Simulation summary

Q: What does r2SCAN+rVV10 give for orthorhombic HfFe5B2 (#71)?
A: The near-Fermi-level density of states (DOS, window half-width ≈ 0.4 eV) is 0.383 states/eV per atom, the spin polarization P close to the Fermi level is -2.56 % and the maximum site-projected spin moment is 2.444 μB.

Task: estimate the HSE12s result for a Nb_Zr center (3-fold site) in trigonal ZrMoCN (#143) (1 in 9).
Answer: near-Fermi-level density of states (DOS, window half-width ≈ 0.4 eV) 0.335 states/eV per atom

Q: What does r²SCAN give for a V_Sr⁰ center in trigonal Sr3PdSn3Bi2 (#157) (27-atom cell)?
A: The near-Fermi-level density of states (DOS, window half-width ≈ 0.4 eV) is 0.423 states/eV per atom.

Q: What does r2SCAN+SOC give for an In_Sc⁰ center in tetragonal ScCo2In (#123) (32-atom cell)?
A: The near-Fermi-level density of states (DOS, window half-width ≈ 0.4 eV) is 0.478 states/eV per atom.

Task: estimate the BEEF-vdW result for Re substituting for Ni in L10 NiFe (P4/mmm) (1 in 16) (remark: doubtful).
Answer: near-Fermi-level density of states (DOS, window half-width ≈ 0.4 eV) 0.824 states/eV per atom, spin polarization P close to the Fermi level -38.24 %, total magnetization of the cell 48.96 μB and maximum site-projected spin moment 2.624 μB

Q: What does PBEsol give for a Si_As center in rhombohedral CaTaAs2 (#166) (1 in 14)?
A: The near-Fermi-level density of states (DOS, window half-width ≈ 0.4 eV) is 0.438 states/eV per atom.

Task: estimate the r2SCAN+rVV10 result for a P_S center (site 2 of 5) in monoclinic TaW3S5Te3 (#6) (1 in 10).
Answer: near-Fermi-level density of states (DOS, window half-width ≈ 0.4 eV) 0.355 states/eV per atom

Q: What does HSEsol give for Ga substituting for Cu in MnPtCu2 (I4/mmm) (25% Ga)?
A: The near-Fermi-level density of states (DOS, window half-width ≈ 0.4 eV) is 0.225 states/eV per atom, the spin polarization P close to the Fermi level is -3.73 %, the total magnetization of the cell is 8.663 μB and the maximum site-projected spin moment is 4.253 μB.